Computed values

Task: estimate the MS0 result for Co3Ni3In2 (Fmmm) (remark: doubtful: it includes the strain energy of another functional's geometry).
Answer: heat of formation 0.01 eV per atom

Task: estimate the PBEsol result for monoclinic IrInO₄ (P2₁/c).
Answer: heat of formation -1.13 eV per atom

Q: What does r2SCAN give for monoclinic Hf₂TiRu₂NiGa₂Al (Pm)?
A: The heat of formation is -0.66 eV per atom.

Q: What does PET-OMAD-S (machine-learned potential) give for rhombohedral BaZrP₂ (R3̄m)?
A: The heat of formation is -1.17 eV per atom.

Task: estimate the LDA result for trigonal BaIrPtO₆ (P312) (remark: doubtful: it includes the strain energy of another functional's geometry).
Answer: heat of formation -1.58 eV per atom

Q: What does PET-MAD-S 1.6 (machine-learned potential) give for cubic MgRh₄Se₈ (F4̄3m)?
A: The heat of formation is -0.57 eV per atom.

Q: What does PET-OMat-S (machine-learned potential) give for hexagonal Hf₆Si₂P (P6̄2m)?
A: The heat of formation is -0.76 eV per atom.

Task: estimate the HSE06 result for tetragonal Au₂In₂BiSb (P4̄m2) (remark: doubtful: it includes the strain energy of another functional's geometry).
Answer: heat of formation -0.10 eV per atom